DFT results

| formula | space group | system | method | result |
|---|---|---|---|---|
| PdPt2IrSi4 | Pm, No. 6 | neutral iridium on the platinum site (IrPt) (next to 2 Pd, 2 Pt and 6 Si), pure-element reservoirs, 32-atom supercell | PET-OMat-S (machine-learned potential) | formation enthalpy -0.16 eV |
| AlGa2N2P | P3m1, No. 156 | - | PW91 | N(E) within ~0.4 eV of EF 0.066 states/eV per atom |